Calculated properties

TMS-functionalized amorphous SiO2 with 2.1 O-TMS groups/nm² and 2.1 OH groups/nm², etch step (*O)3Si(OH) + HF(g) → (*O)3SiF + H2O(g) (HF replacing OH), at the silicon atom originally bound to oxygen at 1.60, 1.61, 1.62 and 1.65 Å, with the 1.62 Å bond being cleaved, 1.45 nm² slab model by HSE06-D3(BJ)//r2SCAN+rVV10 (remark: one patch of a glass that a learned potential made; one site of one small amorphous model) => computed thin-slab energy gap before the reaction step, taking surface states into account 6.50 eV, E_HOMO − E_vac of the slab before reaction -7.68 eV, lowest unoccupied level of the slab relative to the vacuum level before reaction -1.18 eV, computed post-step slab gap (thin slab, incl. surface states, free of gaseous products) 6.45 eV, vacuum-referenced energy of the slab's highest occupied state after reaction and desorption of any volatile product -7.50 eV, bottom of the slab's unoccupied states relative to vacuum at the end of the step, with any evolved gas removed -1.05 eV
Ge(100)-(2×1), with one H on each dimer atom, etch step (*Ge)2(*GeH)GeF + HF(g) → (*Ge)(*GeH)GeF2 + *GeH (HF breaking the Ge-Ge back bond), 1.28 nm² cell by HSE06-D3(BJ)//r2SCAN+rVV10 (remark: its k-points omit Γ, so the gap may be too wide) => computed thin-slab energy gap before the reaction step, taking surface states into account 1.75 eV, E_HOMO − E_vac of the slab before reaction -5.41 eV, lowest unoccupied level of the slab relative to the vacuum level before reaction -3.66 eV, computed transition-state bandgap of the thin slab with surface states 1.69 eV, computed thin-slab band gap including surface states with the products adsorbed 1.78 eV